Computed values

Nb₄CoSi in #124 was studied in r²SCAN, where its net spin moment equals 0.0 μ_B/atom. LiTiVO₄ in #74 was studied in r²SCAN+U, where its net spin moment equals 0.0 μ_B/atom. VCrC in #18 was studied in PBEsol, where its net spin moment equals 0.0 μ_B/atom. Within r²SCAN, Ca₄As₂S in #122 is found to have a net spin moment of 0.0 μ_B/atom.